Computed values

Al4 Ca3 O10 Sr1 (P1)
functional: N12
remark: doubtful: it includes the strain energy of another functional's geometry
energy of mixing from Ca2Al2O5 and Sr2Al2O5 in the Ima2 structure: 3.780 meV/atom